optB88-vdW//r²SCAN+rVV10 run on clean copper (111) surface, reaction Hf(MeCp)2Me2 → Hf(MeCp)2Me* + Me* (Hf(MeCp)2Me2 = dimethylbis(methylcyclopentadienyl)hafnium) at a full inhibitor layer of butanethiol (bound by BuSH → C4H9S* + ½ H2; 6.1 per nm²), less one molecule per cell,, 1.48 nm² cell (remark: not checked against measurements; a product has no bond to the surface, and might desorb; a surface atom is drawn up, over an unknown barrier; the inhibitors move aside, over an unknown barrier) finished: final-state energy with products adsorbed, relative to reactants at infinite separation = 1.14 eV
transition-state theory on rev-vdW-DF2//r²SCAN+rVV10 run on F/TiN(111) (1 ML, adsorbed at the next-layer N sites), reaction F* + HfCp(NMe2)3 → NMe2* + Hf(C5H5)F(NMe2)2 (HfCp(NMe2)3 = (cyclopentadienyl)tris(dimethylamido)hafnium), 0.93 nm² cell, gas at 10 Pa (remark: this method missed its lab check on sticking probabilities; a lower path may exist; a structure isn't fully relaxed; crowded by its periodic images) finished: Arrhenius activation energy referenced to the adsorbed state at 250 °C = 2.65 eV, base-10 logarithm of the unimolecular rate constant from the adsorbed state in s⁻¹ at 250 °C = -16.3, decadic logarithm of the reverse reaction rate constant, k in s⁻¹, at 250 °C = -9.4, log10 of the reactive uptake coefficient at 250 °C = -30.5
r²SCAN+rVV10 run on clean tungsten (110) surface, reaction Mo(NMe2)4 → Mo(NMe2)3* + NMe2* (Mo(NMe2)4 = tetrakis(dimethylamido)molybdenum) at a full inhibitor layer of butanethiol (bound by BuSH → C4H9S* + ½ H2; 6.1 per nm²), less one molecule per cell,, 1.48 nm² cell (remark: not checked against measurements; from a constrained structure, not a true saddle; its electronic state is in doubt; the reference layer relaxed to a lower form) finished: TS energy relative to separated reactants = 6.46 eV, activation energy from the adsorbed state = 7.04 eV, ΔE_TS, inhibited minus uninhibited surface, each at its best site = 11.27 eV
rev-vdW-DF2//r²SCAN+rVV10 run on (2×1) oxygen-covered Mo(110) surface (½ ML in threefold sites), tetrakis(dimethylamido)hafnium adsorbed on a full inhibitor layer of butanethiol (bound by BuSH → C4H9S* + ½ H2; 5.0 per nm²), 1.82 nm² cell (remark: not checked against measurements) finished: non-dissociative adsorption energy (negative if bound) = -0.60 eV
transition-state theory on rev-vdW-DF2//r²SCAN+rVV10 run on amorphous HfO2 with 6.7 F per nm², (cyclopentadienyl)tris(dimethylamido)hafnium adsorbed, 1.19 nm² cell (remark: not checked against measurements; one patch of a glass that a learned potential made; the slab has a lower form) finished: Arrhenius E_a for molecular desorption at 250 °C = 1.57 eV, log10 of the rate constant for non-dissociative desorption in s⁻¹ at 150 °C = 4.4, log10 of the rate constant for non-dissociative desorption in s⁻¹ at 250 °C = 8.0, log10 of the rate constant for non-dissociative desorption in s⁻¹ at 350 °C = 10.4, log10 of the rate constant for non-dissociative desorption in s⁻¹ at 450 °C = 12.1
transition-state theory on r²SCAN+rVV10 run on amorphous Al2O3 with 7.2 OH/nm², reaction C11H19O2* + H2 → Hthd + H* at a full inhibitor layer of 2,2,6,6-tetramethyl-3,5-heptanedione (enol) (bound by Hthd + OH* → C11H19O2* + H2O; 1.8 per nm²), 1.11 nm² cell, gas at 10 Pa (remark: this method missed its lab check on layers' densities and losses; a higher saddle may lie on the way; crowded by its periodic images; one patch of a glass that a learned potential made; the slab has a lower form) finished: Arrhenius activation energy referenced to the adsorbed state at 250 °C = 1.91 eV, log10 of the prefactor of the reaction from the adsorbed state in s⁻¹ at 250 °C = 11.0, base-10 logarithm of the unimolecular rate constant from the adsorbed state in s⁻¹ at 250 °C = -7.4, log10 of the reactive uptake coefficient at 250 °C = -21.3
HSE06-D3(BJ)//r²SCAN+rVV10 run on amorphous Si3N4 surface with 4.3 NH2 nm⁻² and 4.3 NH nm⁻², (cyclopentadienyl)tris(dimethylamido)hafnium adsorbed on a full inhibitor layer of butanoic acid (bound by nPrCOOH + NH2* → C4H7O2* + NH3; 4.3 per nm²), less one molecule per cell,, 1.16 nm² cell (remark: not checked against measurements; one patch of a glass that a learned potential made; the slab has a lower form) finished: non-dissociative adsorption energy (negative if bound) = -0.84 eV
rev-vdW-DF2//r²SCAN+rVV10 run on clean ruthenium (0001) surface, reaction Co(CO)3(NO) → Co(CO)3(NO)* (between the inhibitors) at a full inhibitor layer of (dimethylamino)trimethylsilane (bound by SiMe3(NMe2) → SiC5H14N* + ½ H2; 1.9 per nm²), 1.57 nm² cell (remark: not checked against measurements; the inhibitors move aside, over an unknown barrier) finished: final-state energy with products adsorbed, relative to reactants at infinite separation = -3.02 eV
r²SCAN+rVV10 run on Si(100)-(2×1), with one H on each dimer atom, carrying the product of Ru(PhEt)(Et-chd) → Ru(PhEt)* + Et-chd, H2 adsorbed, 1.18 nm² cell (remark: not checked against measurements; the precursor's own reaction is doubtful) finished: non-dissociative adsorption energy (negative if bound) = -0.08 eV
transition-state theory on r²SCAN+rVV10 run on bare TiSi2(001) in the C54 phase, H2O adsorbed on a full inhibitor layer of acetylacetone (enol) (bound by Hacac → C5H7O2* + H*; 2.6 per nm²), 1.57 nm² cell, gas at 10 Pa (remark: this method missed its lab check on layers' densities and losses; includes a rearrangement of the surface; the slab has a lower form) finished: base-10 logarithm of the equilibrium fractional coverage of the intact adsorbate at 250 °C, without reactions = -7.3
rev-vdW-DF2//r²SCAN+rVV10 run on 4H-SiC(0001), with one H on each top Si atom, reaction Si-H* + MoF6 → Si-F* + MoHF5, 0.98 nm² cell (remark: r2SCAN+rVV10 missed its lab check on barriers; on the hexagonally stacked one of this polytype's two terraces) finished: TS energy relative to separated reactants = 1.17 eV
optB88-vdW//r²SCAN+rVV10 run on amorphous MoO3 surface bearing 4.1 OH groups per square nanometer, a model of the native oxide on Mo metal, reaction MoCl5 → MoCl4* + Cl* at a full inhibitor layer of pyridine (bound by pyridine → C5H4N* + H*; 2.0 per nm²), 1.46 nm² cell (remark: not checked against measurements; a surface atom is drawn up, over an unknown barrier; its electronic state is in doubt; may be too low, as electrons probably enter the slab's coarsely sampled conduction band; one patch of a glass that a learned potential made) finished: final-state energy with products adsorbed, relative to reactants at infinite separation = -2.51 eV
r²SCAN+rVV10 run on adsorbate-free (010) face of NiSi (Miller indices referred to the Pnma cell with b shortest), reaction Hf(NMe2)4 → Hf(NMe2)3* + NMe2* (Hf(NMe2)4 = tetrakis(dimethylamido)hafnium) at a full inhibitor layer of butanethiol (bound by BuSH → C4H9S* + H*; 4.4 per nm²), less one molecule per cell,, 1.13 nm² cell (remark: not checked against measurements; crowded by its periodic images; from a constrained structure, not a true saddle; the reference layer relaxed to a lower form; the slab has a lower form) finished: activation energy from the adsorbed state = 3.68 eV
transition-state theory on rev-vdW-DF2//r²SCAN+rVV10 run on native oxide of Co metal (wurtzite CoO(0001) model, 5.7 bridging OH groups per nm²), reaction O-[C6H11]* + Hf(NMe2)4 → O-Hf(NMe2)3* + [C6H11]NMe2* (Hf(NMe2)4 = tetrakis(dimethylamido)hafnium) at a full inhibitor layer of 3-hexyne (bound by hexyne + H* → C6H11*; 2.8 per nm²), 1.40 nm² cell, gas at 10 Pa (remark: not checked against measurements; from a constrained structure, not a true saddle; other bonds change too; the final products' energy is unknown; this method nearly closes the oxide's gap; with estimated vibrations) finished: log10 of the site-normalized net reaction rate in s⁻¹ at 150 °C, with competing channels neglected = -47.0, log10 of the site-normalized net reaction rate in s⁻¹ at 250 °C, with competing channels neglected = -39.0, log10 of the site-normalized net reaction rate in s⁻¹ at 350 °C, with competing channels neglected = -33.6
transition-state theory on optB88-vdW//r²SCAN+rVV10 run on amorphous SiO2 with 4.1 OH/nm², reaction C4H11O2Si* + H2O → C4H12O3Si + H* at a full inhibitor layer of butyltrihydroxysilane (bound by Si(nBu)(OH)3 + H* → SiC4H11O2* + H2O; 2.8 per nm²), 1.45 nm² cell, gas at 10 Pa (remark: r2SCAN+rVV10 missed its lab check on layers' densities and losses; one patch of a glass that a learned potential made; the slab has a lower form) finished: Arrhenius activation energy referenced to the adsorbed state at 250 °C = 1.69 eV, base-10 logarithm of the unimolecular rate constant from the adsorbed state in s⁻¹ at 250 °C = -4.9, decadic logarithm of the reverse reaction rate constant, k in s⁻¹, at 250 °C = 1.6, Arrhenius activation energy for product desorption into the gas phase at 250 °C = 1.43 eV, log10 of the desorption rate constant of the gaseous product in s⁻¹ at 250 °C = 6.1, log10 of the reactive uptake coefficient at 250 °C = -13.4
transition-state theory on rev-vdW-DF2//r²SCAN+rVV10 run on clean NiAl(110), reaction Ru(EtCp)2 → C14H17Ru* + H* (by C-H scission; Ru(EtCp)2 = bis(ethylcyclopentadienyl)ruthenium) at a full inhibitor layer of butanethiol (bound by BuSH → C4H9S* + ½ H2; 6.5 per nm²), 0.92 nm² cell, gas at 10 Pa (remark: not checked against measurements; a surface atom is drawn up, over an unknown barrier; an inhibitor lifts off the surface, over an unknown barrier; crowded by its periodic images; from a constrained structure, not a true saddle; includes a rearrangement of the surface; its electronic state is in doubt; the final products' energy is unknown; with estimated vibrations) finished: log10 of the site-normalized net reaction rate in s⁻¹ at 150 °C, with competing channels neglected = -31.9, log10 of the site-normalized net reaction rate in s⁻¹ at 250 °C, with competing channels neglected = -25.9, log10 of the site-normalized net reaction rate in s⁻¹ at 350 °C, with competing channels neglected = -21.7
transition-state theory on rev-vdW-DF2//r²SCAN+rVV10 run on clean platinum (111) surface, reaction Ru(tmm)(CO)3 → Ru(tmm)(CO)2* + CO* (Ru(tmm)(CO)3 = tricarbonyl(trimethylenemethane)ruthenium) at a full inhibitor layer of 3-hexyne (bound by hexyne → C6H9* + ½ H2; 3.0 per nm²), less one molecule per cell,, 1.67 nm² cell, gas at 10 Pa (remark: not checked against measurements; from a constrained structure, not a true saddle; the product can fall back, so it assumes a further step that takes 1 s; the top may be a constrained point on the way into the layer; with estimated vibrations) finished: log10 of the site-normalized net reaction rate in s⁻¹ at 150 °C, with competing channels neglected = -2.2, log10 of the site-normalized net reaction rate in s⁻¹ at 250 °C, with competing channels neglected = -4.3, log10 of the site-normalized net reaction rate in s⁻¹ at 350 °C, with competing channels neglected = -5.7
transition-state theory on r²SCAN+rVV10 run on Cu2O(100) with 5.6 bridging OH per nm² (a model of copper's native oxide), reaction O-H* + MoO2(acac)2 → O-MoO2(acac)* + Hacac (MoO2(acac)2 = bis(acetylacetonato)dioxomolybdenum), 1.43 nm² cell, gas at 10 Pa (remark: this method missed its lab check on sticking probabilities; a lower path may exist; a structure isn't fully relaxed; crowded by its periodic images; the saddle covers only part of the step) finished: decadic logarithm of the reverse reaction rate constant, k in s⁻¹, at 250 °C = 9.0
r²SCAN+rVV10 run on O-Mo(C6H6)(C6H6·H)*-decorated amorphous Ta2O5 (4.7 OH per nm²), made by O-H* + Mo(C6H6)2 → O-Mo(C6H6)(C6H6·H)*, reaction Mo(C6H6)(C6H6·H)* + H2 → MoH(C6H6)(C6H6·H)* + H* (with that H on an atom that held the fragment), 1.27 nm² cell (remark: a product has no bond to the surface, and might desorb; one patch of a glass that a learned potential made; other bonds change too; the slab has a lower form) finished: product-state length of the newly formed H–O bond = 1.00 Å, product-state length of the newly formed Mo–H bond = 1.73 Å
transition-state theory on rev-vdW-DF2//r²SCAN+rVV10 run on AlN(0001), with NH2 on three in four of the top Al atoms and NH3 on the rest, carrying the product of Ru(PhEt)(Et-chd) → Ru(PhEt)* + Et-chd, H2 adsorbed, 1.00 nm² cell (remark: not checked against measurements; includes a rearrangement of the surface; the polar slab has an unscreened field; the precursor's own reaction is doubtful) finished: Arrhenius E_a for molecular desorption at 250 °C = 0.02 eV, log10 of the rate constant for non-dissociative desorption in s⁻¹ at 150 °C = 12.0, log10 of the rate constant for non-dissociative desorption in s⁻¹ at 250 °C = 12.0, log10 of the rate constant for non-dissociative desorption in s⁻¹ at 350 °C = 12.1, log10 of the rate constant for non-dissociative desorption in s⁻¹ at 450 °C = 12.1